Calculated properties

Li₄ZnN₂ in R3̄m was studied in HSEsol, where its theoretical energy gap equals 2.06 eV.
A neutral Mg vacancy (site 1 of 2) in Mg2Cd3S5 in R3m (30-atom cell) was studied in DFT-PBEsol (remark: doubtful: the moment doesn't fit the electron count, so bands are partly filled on this k-mesh), where its theoretical maximum gap around the Fermi energy equals 1.550 eV and its theoretical gap between the highest occupied and lowest unoccupied levels equals 0.000 eV.
Within TASK, a two-dimensional crystal of TaSnSe₄ in C2/m (2L) (remark: doubtful) is found to have an E_vac − EF of 5.17 eV.
Si substituting for Ge in Ca3IrIn3Ge2 in P31m (1 in 6) was studied in BEEF-vdW, where its DOS within ~0.4 eV of EF equals 0.528 states/eV per atom.
Hf₄AlP in I422 was studied in DFT-PBEsol, where its bulk modulus B0 equals 140 GPa.
Within hybrid DFT (HSE06), a Bi_Pt center in CaF2-type platinum dialuminide (on 1 of 16 sublattice sites) is found to have a substitution energy E_sub of 3.14 eV.
Ca2Y4HfTiP8 in C2/m was studied in DFT-PBEsol, where its theoretical energy gap equals 0.00 eV.
A neutral Ga vacancy (site 3 of 6) in InGa6P3As4 in P1 (28-atom cell, from the pure elements) was studied in optB88-vdW (remark: doubtful: it includes the strain energy of another functional's geometry), where its defect formation enthalpy ΔHf equals 2.95 eV.
Within DFT-PBEsol, a V_Sn⁰ center in Ca₅Au₂Sn in Fmmm (32-atom supercell) is found to have a DOS within ~0.4 eV of EF of 0.695 states/eV per atom.
Within SOGGA11-X, an In_Cu center (site 2 of 3) in gamma-cupric molybdate in P1̄ (on 1 of 6 sublattice sites) (remark: doubtful) is found to have a theoretical maximum gap around the Fermi energy of 2.490 eV, a theoretical gap between the highest occupied and lowest unoccupied levels of 2.490 eV, a total magnetization of the cell of 2 μB and a largest local magnetic moment (spin contribution) of 0.830 μB.
Within hybrid DFT (HSE06), CaAg₂In in P6₃/mmc (remark: doubtful: it includes the strain energy of another functional's geometry) is found to have a heat of formation of -0.31 eV per atom.
Within OFR2, a Tiᵢ⁰ center in Ti₄N₃ in Cmmm (28-atom supercell) is found to have a DOS within ~0.4 eV of EF of 0.491 states/eV per atom.
Within DFT (r2SCAN), the (110) surface of LaScAl2 in P4/mmm (5.0 Å film) is found to have an E_vac − EF of 2.89 eV.
The (101̄0) face of MgSc₄PtCu₂ in R3̄m (thickness t = 6.7 Å) was studied in BEEF-vdW, where its E_vac − EF equals 3.52 eV.
Within hybrid DFT (HSE06), a Mgᵢ⁰ center in Mg₂Cd₅ZnS₈ in Cm (vs. pure elements, 32 atoms/cell) is found to have a defect formation enthalpy ΔHf of 1.81 eV.
Within MACE-MPA-0+D3(BJ) (machine-learned potential), La3BiO3 in C2/m is found to have a heat of formation of -2.97 eV per atom.
Within r2SCAN+SOC, the (010) face of Zr₂Pt₂Ga in C2/c (thickness t = 11.2 Å) is found to have a theoretical energy gap of 0.00 eV.
NbRuGe in P-6m2 was studied in HSE12, where its DOS within ~0.2 eV of EF equals 0.333 states/eV per atom and its avg. Fermi velocity vF equals 8.063 10⁵ m/s.
Within DFT-PBEsol, a Cd_Al center (5-fold site) in La₂Pd₄InAl₃ in C222 (on 1 of 9 sublattice sites) is found to have a DOS within ~0.4 eV of EF of 0.653 states/eV per atom.
Within optB86b-vdW+U, a neutral U vacancy in UCaO4 in R-3m (24-atom cell) is found to have a total magnetization of the cell of 6 μB and a largest local magnetic moment (spin contribution) of 0.875 μB.
An Irᵢ⁰ center in LaZr₂Ir₂ in I4/mmm (vs. pure elements, 25 atoms/cell) was studied in DFT-PBEsol, where its defect formation enthalpy ΔHf equals -0.15 eV.
Within PET-OMat-S (machine-learned potential), the (110) face of V₂MoMn in Fm3̄m (thickness t = 4.2 Å) is found to have a surface energy of 2.64 J m⁻².
Within DFT (r2SCAN), a Br_Cl center in a sheet of CdClI (on 1 of 12 sublattice sites) is found to have an ionisation energy of 6.77 eV.
Within DFT (r2SCAN), a V_Cr⁰ center in Hf₂TiCrN₄ in I4̄m2 (32-atom supercell) is found to have a spin polarisation of the electronic states near the Fermi level of 10.26 %.